Computed values

We ran HSE06 on the (001) surface of V11Co [Immm] (18.4 Å film) and found that its density of states within about 0.2 eV of the Fermi energy is 0.846 states/eV per atom. When a niobium-on-zinc substitution (Nb_Zn) in chalcopyrite As2SiZn [I-42d] (6.25% Nb substitution) is calculated with r2SCAN, the cell parameter a is 5.623 angstrom, the c lattice constant is 10.93 angstrom, the average bond length at the dopant site (4 nearest neighbors) is 2.513 angstrom and the change in average atomic volume is 0.643 %.